Computed values

compound & symmetry & method & VB spin splitting [meV] & spin-splitting parameter α of the valence band [eV Å] & conduction-band spin splitting [meV] & conduction band spin splitting parameter α$_c$ [eV Å] \\
\hline
In$_2$CaF$_6$ & C2/c & r²SCAN with spin–orbit coupling & 0.00 & 0.00 & 0.00 & 0.00 \\
AlFe$_4$VSi$_2$ & R$\bar{3}$m & r²SCAN with spin–orbit coupling & 0.00 & 0.00 & 0.00 & 0.00 \\
Tl3TaSe3S & R3m & r²SCAN with spin–orbit coupling & 21 & 0.44 & 25 & 0.27 \\
MoSr$_3$O$_6$ & P2$_1$/c & r²SCAN with spin–orbit coupling & 0.00 & 0.00 & 0.00 & 0.00 \\
Ga$_3$Na$_3$Te$_2$O$_{12}$ & Ia$\bar{3}$d & r²SCAN with spin–orbit coupling & 0.00 & 0.00 & 0.00 & 0.00 \\
CsC$_2$O$_2$ & C2/m & r²SCAN with spin–orbit coupling & 0.00 & 0.00 & 0.00 & 0.00 \\
CuYBaSe$_3$ & P2$_1$/m & r²SCAN with spin–orbit coupling & 0.00 & 0.00 & 0.00 & 0.00 \\
C14H14N4O2 & P-1 & r²SCAN with spin–orbit coupling & 0.00 & 0.00 & 0.00 & 0.00 \\